Calculated properties

* methylated amorphous SiO2 (a model of SiOCH), with 2.8 Si-CH3 and 1.4 OH per nm², carrying the product of O-H* + MoO2Br2 → O-MoO2Br* + HBr, reaction MoO2Br* + H2 → MoHOBr(OH)*, 1.45 nm² cell, gas at 10 Pa: transition-state theory on r2SCAN+rVV10 (remark: not checked against measurements; one patch of a glass that a learned potential made; the product can fall back, so it assumes a further step that takes 1 s; the slab may have a lower form; with estimated vibrations) log10 of the net rate per site in s⁻¹, ignoring competing reactions (150 °C) -18.3, log10 of the net rate per site in s⁻¹, ignoring competing reactions (250 °C) -17.0, log10 of the net rate per site in s⁻¹, ignoring competing reactions (350 °C) -16.1, log10 of the net rate per site in s⁻¹, ignoring competing reactions (450 °C) -15.5
* bare ruthenium(0001), reaction Ru(PhEt)(Et-chd) → Ru(PhEt)* + Et-chd* (Ru(PhEt)(Et-chd) = (1-ethyl-1,4-cyclohexadiene)(ethylbenzene)ruthenium), 1.01 nm² periodic slab, gas held at 10 Pa: transition-state theory on optB88-vdW//r2SCAN+rVV10 (remark: r2SCAN+rVV10 missed its lab check on sticking probabilities; a higher saddle may lie on the way; crowded by its periodic images; the adsorbed molecule has a nearly broken bond) log10 of the net rate per site in s⁻¹, ignoring competing reactions (150 °C) 1.9, log10 of the net rate per site in s⁻¹, ignoring competing reactions (250 °C) 3.9, log10 of the net rate per site in s⁻¹, ignoring competing reactions (350 °C) 4.1, log10 of the net rate per site in s⁻¹, ignoring competing reactions (450 °C) 4.0
* β-Si3N4(0001) with 6.0 OH and 6.0 NH per nm², carrying the product of O-H* + MoOF4 → O-MoOF3* + HF, reaction MoOF3* + H2 → MoHOF2* + HF, 1.50 nm² periodic slab, gas held at 10 Pa: transition-state theory on r2SCAN+rVV10 (remark: not checked against measurements; the precursor's own reaction is doubtful; the slab has a lower form) log10 of the net rate per site in s⁻¹, ignoring competing reactions (150 °C) -16.5, log10 of the net rate per site in s⁻¹, ignoring competing reactions (250 °C) -12.8, log10 of the net rate per site in s⁻¹, ignoring competing reactions (350 °C) -10.4, log10 of the net rate per site in s⁻¹, ignoring competing reactions (450 °C) -8.6
* bare W(110), reaction HfCp2Cl2 → Hf(C5H5)2Cl* + Cl* (HfCp2Cl2 = dichlorobis(cyclopentadienyl)hafnium) at a full inhibitor layer of acetylacetone (enol) (bound by Hacac → C5H7O2* + ½ H2; 2.7 per nm²), 1.48 nm² cell, gas at 10 Pa: transition-state theory on r2SCAN+rVV10 (remark: not checked against measurements; a product has no bond to the surface, and might desorb; other bonds change too; the inhibitors move aside, over an unknown barrier; the product can fall back, so it assumes a further step that takes 1 s; with estimated vibrations) log10 of the net rate per site in s⁻¹, ignoring competing reactions (150 °C) -12.5, log10 of the net rate per site in s⁻¹, ignoring competing reactions (250 °C) -13.0, log10 of the net rate per site in s⁻¹, ignoring competing reactions (350 °C) -13.3